MoNb₂ZrS₈ [Imm2, #44] | r2SCAN+D3(BJ) | cell volume per atom: 19.7 Å³ per atom